DFT results

β-Ga<sub>2</sub>O<sub>3</sub>, O<sub>i</sub>–Al<sub>Ga</sub>, charge +1, spin 1/2, on the Ga site with 6 O at a mean 2.00 Å, about C1 symmetry, nucleus: Ga with 6 O at 1.91 to 2.09 Å, 2.91 Å from the atom with the most spin / HSE (remark: the isotropic part lacks core polarization) / isotropic ⁶⁹Ga hyperfine coupling a: -19.8 MHz / axial ⁶⁹Ga hyperfine coupling b (A∥ = a + 2b): -0.12 MHz
monoclinic ZnGaInO<sub>4</sub> (P2/m), S<sub>O</sub>, Ga and Zn ordered in rows, charge +1, spin 1/2, on the O site with 2 Ga and 2 Zn at a mean 2.03 Å, about Cs symmetry, nucleus: Ga with 3 O at 1.82 to 1.89 Å and 1 S at 2.25 Å, 2.25 Å from the atom with the most spin, mean of 2 alike / HSE (remark: this charge is never the stable one; the isotropic part lacks core polarization) / isotropic ⁶⁹Ga hyperfine coupling a: -36.2 MHz / axial ⁶⁹Ga hyperfine coupling b (A∥ = a + 2b): -1.14 MHz
GaN, V<sub>Ga</sub>–Sn<sub>Ga</sub>, charge -1, spin 1/2, about C1 symmetry, nucleus: Ga with 4 N at 1.95 Å, 3.48 Å from the atom with the most spin / r2SCAN on HSE06 geometries (remark: the isotropic part lacks core polarization; in a test radical the isotropic part was over 25% off the all-electron value) / isotropic ⁶⁹Ga hyperfine coupling a: -8.74 MHz / axial ⁶⁹Ga hyperfine coupling b (A∥ = a + 2b): 0.49 MHz
GaP, V<sub>P</sub>, charge +2, spin 1/2, about C3v symmetry, nucleus: Ga with 3 P at 2.31 Å, 4.32 Å from the atom with the most spin / r2SCAN on HSE06 geometries (remark: this charge is never the stable one; the isotropic part lacks core polarization; in a test radical the isotropic part was over 25% off the all-electron value) / isotropic ⁶⁹Ga hyperfine coupling a: 35.1 MHz / axial ⁶⁹Ga hyperfine coupling b (A∥ = a + 2b): 23.6 MHz
zinc-blende GaAs (F-43m), interstitial H, charge 0, spin 1/2, about C3v symmetry, nucleus: Ga with 1 H at 1.68 Å and 3 As at 2.43 Å, 3.39 Å from the atom with the most spin / r2SCAN on HSE06 geometries (remark: this charge is never the stable one; the isotropic part lacks core polarization; in a test radical the isotropic part was over 25% off the all-electron value) / isotropic ⁶⁹Ga hyperfine coupling a: 978 MHz / axial ⁶⁹Ga hyperfine coupling b (A∥ = a + 2b): 61.6 MHz